Calculated properties

* amorphous InGaZnO<sub>4</sub> generated with a cooling rate of 3 K/ps, In atom (neighbours O at 2.11, 2.12, 2.18 and 2.47 Å; H at 1.76 Å; nearest metal Zn at 3.30 Å; 1.76 Å from the defect) at an O vacancy holding two H (charge 0; as two H on metals; the missing O was bonded to 1 In, 1 Ga and 2 Zn; nearest metals Ga at 1.9 Å, Zn at 2.2 Å, In at 2.4 Å, Zn at 2.5 Å and Ga at 3.5 Å): LAK on r²SCAN geometries (remark: such values missed their lab check, which had only other elements; a learned potential made the glass) quadrupole coupling constant C_Q of ¹¹⁵In 397 MHz, quadrupole asymmetry parameter η 0.26